vacuum-separated HfO₂ (101) slab containing 2 cation planes and constructed from the tetragonal structure (space group P42/nmc), orientation given in the axes of a 3.6 × 3.6 × 5.2 Å cell, both faces clean | r2SCAN+rVV10 (remark: this method missed its lab check) | interlayer relaxation between cation layers 1 and 2 relative to the bulk (numbered from the surface, averaged over both faces) -4.0 %
vacuum-separated ZrO₂ (110) slab containing 6 cation planes and constructed from the tetragonal structure (space group P42/nmc), top and bottom surfaces each with 2 HF added per 26 Å², Miller indices of the 3.6 × 3.6 × 5.2 Å cell | r2SCAN+rVV10 (remark: not checked against measurements) | interlayer relaxation between cation layers 1 and 2 relative to the bulk (numbered from the surface, averaged over both faces) 0.3 % | interlayer relaxation between cation layers 2 and 3 relative to the bulk (numbered from the surface, averaged over both faces) -0.2 % | interlayer relaxation between cation layers 3 and 4 relative to the bulk (numbered from the surface, averaged over both faces) 0.0 %
a free-standing (011) film of 8 cation layers cut from antipolar orthorhombic (Pbca) Hf0.5Zr0.5O2, indexed on a 10.0 × 5.2 × 5.1 Å cell, Hf and Zr in alternate planes, bare | r2SCAN+rVV10 (remark: this method missed its lab check) | interlayer relaxation between cation layers 1 and 2 relative to the bulk (numbered from the surface with the higher vacuum level) -10.7 % | interlayer relaxation between cation layers 2 and 3 relative to the bulk (numbered from the surface with the higher vacuum level) 3.7 % | interlayer relaxation between cation layers 3 and 4 relative to the bulk (numbered from the surface with the higher vacuum level) -0.3 % | interlayer relaxation between cation layers 4 and 5 relative to the bulk (numbered from the surface with the higher vacuum level) 0.3 % | interlayer relaxation between cation layers 5 and 6 relative to the bulk (numbered from the surface with the higher vacuum level) -0.5 % | interlayer relaxation between cation layers 6 and 7 relative to the bulk (numbered from the surface with the higher vacuum level) 3.4 %